DFT results

m-HfO2, nearest-neighbor H_i–Sc_Hf pair, spin-polarized, total moment 1 μB at charge state -1 and 0 μB at charge state -2 by DFT-r2SCAN (remark: one charge is never the lowest (negative U); the pair isn't bound at some charges; one vibration describes it poorly; the host also self-traps holes; such barriers missed their lab check, and real ones can be far lower) -> classical thermal barrier for hole capture from the 1D configuration-coordinate model, starting charge state -2 0.23 eV